DFT results

With r2SCAN, we obtain for the Cu (001) surface in Fm$\bar{3}$m (8.9 Å film) an electronic density of states near the Fermi level (within about 0.2 eV) of 0.306 states/eV per atom.
Calculations on the hcp Ag (0001) surface in P6$_{3}$/mmc (14.5 Å film) with PBE yield an electronic density of states near the Fermi level (within about 0.2 eV) of 0.306 states/eV per atom.
With PBE, we obtain for the (101) surface of HfWO4 in P4/mmm (11.4 Å film) an electronic density of states near the Fermi level (within about 0.2 eV) of 0.585 states/eV per atom.
With PBE, we obtain for PtSn$_{4}$ in Ccce an electronic density of states near the Fermi level (within about 0.2 eV) of 0.310 states/eV per atom.
With PBEsol, we obtain for the RuAuGe$_{2}$ (100) surface in Pmn2$_{1}$ (3.7 Å film) an electronic density of states near the Fermi level (within about 0.2 eV) of 0.855 states/eV per atom.
Calculations on the (10-10) surface of Nb2AlC MAX phase in P63/mmc (13.5 Å film) with PBE yield an electronic density of states near the Fermi level (within about 0.2 eV) of 0.552 states/eV per atom.
With r2SCAN, we obtain for a (10$\bar{1}$0) surface slab of SnCu (about 7 Å thick, with Ta for the outermost Sn) an electronic density of states near the Fermi level (within about 0.2 eV) of 1.002 states/eV per atom.
With PBEsol, we obtain for the (100) surface of PtNiAl2 in P21 (4.7 Å film) an electronic density of states near the Fermi level (within about 0.2 eV) of 0.481 states/eV per atom.
With PBEsol, we obtain for the PdTeSe (11$\bar{2}$0) surface in P3m1 (7.8 Å film) an electronic density of states near the Fermi level (within about 0.2 eV) of 0.543 states/eV per atom.
With r2SCAN, we obtain for Zr$_{2}$N in P4$_{2}$/mnm an electronic density of states near the Fermi level (within about 0.2 eV) of 0.452 states/eV per atom.
Calculations on the Ta$_{2}$NbC$_{3}$ (10$\bar{1}$0) surface in P$\bar{3}$m1 (8.2 Å film) with r2SCAN yield an electronic density of states near the Fermi level (within about 0.2 eV) of 0.317 states/eV per atom.
Calculations on the (001) surface of FeB-type TiSi in Pnma (4.9 Å film) with LDA yield an electronic density of states near the Fermi level (within about 0.2 eV) of 1.184 states/eV per atom.
With PBEsol, we obtain for bcc Ta an electronic density of states near the Fermi level (within about 0.2 eV) of 1.308 states/eV per atom and an avg. Fermi velocity v$_{F}$ of 6.102 10⁵ m/s.
Calculations on the RuCoSi$_{2}$ (001) surface in P2$_{1}$ (9.1 Å film) with r2SCAN yield an electronic density of states near the Fermi level (within about 0.2 eV) of 0.413 states/eV per atom.
Calculations on the L12 MnNi$_{3}$ (111) surface in Pm$\bar{3}$m (6.2 Å film) with LDA yield an electronic density of states near the Fermi level (within about 0.2 eV) of 1.243 states/eV per atom, a spin polarization P close to the Fermi level of -47.08 % and a maximum site-projected spin moment of 3.949 Bohr magnetons.
With r2SCAN, we obtain for a (110) surface slab of MnCoPtNi (about 8 Å thick (on the ordered crystal's own axes)) an electronic density of states near the Fermi level (within about 0.2 eV) of 0.660 states/eV per atom, a spin polarization P close to the Fermi level of -50.18 % and a maximum site-projected spin moment of 3.893 Bohr magnetons.